TASK predicts that near-interface N vacancy in Al2O3/GaN(0001) (6.2 Å inside GaN from its N-polar (000-1) interface with Al2O3 (interface 2), bonded to 4 Ga) (remark: one site in one model; shallow levels aren't counted) has an energetically favoured charge state with E_F at the top of the GaN valence band of 1 e and a lowest-energy charge state with the Fermi level at the GaN CBM of -1 e.
PBEsol + non-self-consistent spin-orbit coupling on rescaled r2SCAN geometries predicts that a free-standing 0.67 nm thick (110) film of Rh (Fm-3m) (5 atomic layers, 300 K, current along [1-10]) (remark: not checked against measurements; functionals differ widely on its moments) has a G_ball/W of 15.0 G₀/nm, a ballistic conductance per unit cross-sectional area of 1.74 ×10¹⁵ S/m², a (G_bal/A)/(G_bal/A)_bulk of 0.760 and a bulk-normalized conductivity (CRTA, same τ as bulk) of 0.518.
a mean-field microkinetic model on r2SCAN+rVV10//rev-vdW-DF2 (worse than guessing on published processes) gives three-step thermal CoSi ALD (Co(iPr-dad)2 → SiHCl3 → H2) on the (100) face of CoSi terminated by both Co and Si (doses: 10 Pa for 2 s then 100 Pa for 10 s then 100 Pa for 10 s, with 5 s purges, iPr-dad: 1,4-diisopropyl-1,4-diazabutadiene) (remark: this model missed its lab check; growth from the precursor alone may be false; the model has no sink for the precursor's carbon, so any that stays limits growth; no sign that the precursor is stable; some by-products' volatility is assumed; the slab's lower magnetic state isn't used) a maximum deposition temperature within the ALD window, scanned from 50 to 400 °C of 400 °C.
DFT-PBEsol gives lanthanum-doped Ga0.75Sc0.25N, hexagonal BN-like polymorph with planarity enforced, 2.08% cation-site doping (relaxed lattice parameters and positions (zero stress), one Ga35Sc12LaN48 SQS, no configurational averaging) (remark: not checked against measurements) a unit-cell dimension a of 3.439 angstrom and a c-axis lattice parameter of 4.585 angstrom.
DFT-r2SCAN predicts that an O atom (bonded to 3 In and 1 Ga; to 3 In without the defect; 2.60 Å from the defect) at interstitial H (charge -1; as H on metal; nearest metals In at 1.8 Å, In at 1.9 Å, Zn at 2.6 Å, Ga at 2.8 Å and In at 3.4 Å) in low-density a-InGaZnO4 (ρ = 5.24 g/cm³) (remark: such values missed their lab check; a learned potential made the glass; usually not the lowest form at this charge; includes a lasting rearrangement of the glass) has a ¹⁷O C_Q of 2.93 MHz and an asymmetry parameter η of the electric field gradient tensor of 0.65.
DD-PBE0 on HSE06 geometries gives Sn on Si's site next to interstitial H in alpha-quartz SiO2 (P3221) (charge 0, spin 1/2, about C1 symmetry, nucleus: O with 1 Si at 1.59 Å and 1 Sn at 1.94 Å, 1.94 Å from the atom with the most spin) an isotropic hyperfine parameter a for ¹⁷O of -98.9 MHz, a ¹⁷O anisotropic hfi parameter (A∥ − a)/2 of -18.0 MHz, an electric quadrupole interaction constant eQV_zz/h of O-17 of -5.29 MHz and a Voronoi atomic spin population ρ of 0.107 electrons.
ωB97X-D3(BJ) predicts that the gas-phase reaction HfCpCl3 + HOSiH2OSiH2OH → Hf(OSiH2OSiH2OH)CpCl2 + HCl (path: proton relay through the neighboring OH; second reactant: a molecular model of a pair of neighbouring silanols; surface modeled: silica) has an entropy of activation at 298 K with respect to the free reactants (singlet channel, 1 bar standard state) of -229.5 J/(mol K) and a zero-point vibrational energy contribution to the enthalpy of activation from separated reactants along the singlet path of -4.8 kJ/mol.
a collision-limit estimate on ωB97M-V//PBE0-D3(BJ) predicts that the gas-phase reaction Si(OH) → Si + OH (remark: not checked against measurements) has a log10 of an upper bound on the high-pressure rate constant in s⁻¹ at 200 °C of -38.8, a log10 of an upper bound on the high-pressure rate constant in s⁻¹ at 300 °C of -29.3 and a log10 of an upper bound on the high-pressure rate constant in s⁻¹ at 400 °C of -22.5.
DFT-HSE06 gives a single Cl-for-O substitution in an amorphous oxide with cation composition In:Ga:Zn = 2:3:1 (O site, originally CN = 3 with r(O–Ga) = 1.85, 2.02 Å and r(O–In) = 2.09 Å, E_C − E_F = 0, w.r.t. ½Cl2 and ½O2) (remark: a learned potential made the glass; not checked against measurements; one site in one model) a defect formation energy E^f[X^q] for q = +1 of 1.39 eV and a defect formation energy E^f[X^q] for q = -1 of 3.80 eV.
HSE06-D3(BJ)//r2SCAN+rVV10 predicts that the reaction CH3* + H* → CH4(g) (recombinative desorption) at two neighbouring top atoms (Ge-CH3 and Ge-H) on H/Si(111) surface, H-covered everywhere but the reaction site (1.15 nm² supercell) (remark: not checked against measurements; a state with two lone dangling bonds may have a lower, spin-polarized form) has a reaction energy with products at infinite separation of 1.48 eV, a reaction energy to the adsorbed products, before desorption of 1.31 eV and an E_des (product) of 0.17 eV.
CCSD(T)//ωB97X-D3(BJ) gives the gas-phase dissociative ionization e⁻ + AlMe(NH2) → AlMe + NH2⁺ + 2 e⁻ (remark: not checked against measurements) a 0 K thermochemical limit for the reaction of 14.07 eV.
HSE06 on r2SCAN geometries predicts that the O atom (of those within 4 Å) whose 1s level changes most at interstitial H (charge -1) in amorphous In-Ga-Zn oxide (In:Ga:Zn = 1:3:6) (remark: such values missed their lab check; a learned potential made the glass; some sites include a lasting rearrangement of the glass; most sites probably have a lower form) has a mean abs(C_Q) of ¹⁷O over 16 sites of 4.01 MHz, an unsigned ¹⁷O QCC (C_Q), min. over 16 sites of 2.31 MHz, a ¹⁷O C_Q magnitude (max of 16 sites) of 5.59 MHz, a ¹⁷O NQCC (C_Q) magnitude scatter (1σ, N = 16 sites) of 1.07 MHz, a mean magnitude of the ¹⁷O quadrupolar coupling constant C_Q over the 3 sites coordinated by 2 Ga and 1 Zn of 4.93 MHz and a mean magnitude of the ¹⁷O quadrupolar coupling constant C_Q over the 5 sites coordinated by 1 Ga and 2 Zn of 4.10 MHz.
DFT-HSE06 predicts that near-interfacial V_O defect containing 2 added H atoms, a-HfO2 on a-In2O3 (at a depth of 1.3 Å in amorphous In2O3 from interface 1) (remark: one site in one model; shallow levels aren't counted; the passivant doesn't stay bonded at the defect; a nearby site is lower; a lower state of another sort isn't counted) has an only stable charge state within the gap of amorphous In2O3 of 4 e.
transition-state theory on ωB97M-V//r2SCAN+rVV10 gives SiCl4 adsorbed on amorphous Al2O3 with 7.2 OH per nm² (1.11 nm² cell, gas at 10 Pa) (remark: not checked against measurements; includes a surface proton's move; one patch of a glass that a learned potential made; the slab has a lower form) a log10 θ_eq of the intact molecule at 250 °C, neglecting reactions of -4.6.
r2SCAN+rVV10 gives HfO2:Ca (Pca2₁, 3.12% cation-site substitution, 1.56% of O sites vacant for charge balance) ((001) film under 0% biaxial strain, one quasirandom Hf31CaO63 supercell, lowest of the unconstrained polarization-reversal paths found, 32 f.u. reversed) (remark: not checked against measurements; the path passes a structure below both polar states) a ferroelectric switching barrier of 35.8 meV per formula unit.
r2SCAN+rVV10 predicts that the reaction Si-C + NH3 → Si-NH2 + H-C of one molecule with one Si-C bond in hydrogenated amorphous silicon carbonitride (SiCN:H) with 21% H (modelled as Si46N32C26H28) (at one 1.88 Å bond picked as typical, with the attacked Si bonded to 2 N and 2 C, and the leaving C to 1 H and 3 Si at angles of 109°, 114° and 116° to the bond) (remark: barely checked against measurements; the glass is a bond-switching model; this glass's gap and easiest reactions may be those of defects; probably about 0.2 eV too low, to judge by coupled cluster on molecules) has a transition-state energy relative to the gas-phase molecule and pristine glass of 1.05 eV and an E_TS − E(lowest state of the molecule beside the bond) of 1.69 eV.